DFT results

Task: estimate the B3LYP-D4/C-PCM result for the aqueous cleavage of the Zr-O bond of Zr(OH)3-OZr(OH)3 (a cluster model of ZrO2) by acid hydrolysis with H3O⁺ (2 further explicit waters, etchant at 1 mol/L, hydrolysis) (remark: this method missed its lab check; the metal has fewer neighbors than in many solids, so may react far more easily than its film; the metal may hold too few waters; ωB97M-V's barriers on metals are below measured ones; forms with a further bridge, which can be much lower, were left out).
Answer: free energy rise between the two structures that determine the ωB97M-V barrier (25 °C) 45.8 kJ mol⁻¹

Task: estimate the B3LYP-D4/C-PCM result for the aqueous cleavage of the Si-C bond of Si(OH)2-CH2 in the ring Si(OH)2CH2(SiH2CH2) (a cluster model of SiC or SiCO) by OH⁻ (3 further explicit waters, etchant at 1 mol/L, associative path) (remark: this method missed its lab check).
Answer: free energy rise between the two structures that determine the ωB97M-V barrier (25 °C) 57.3 kJ mol⁻¹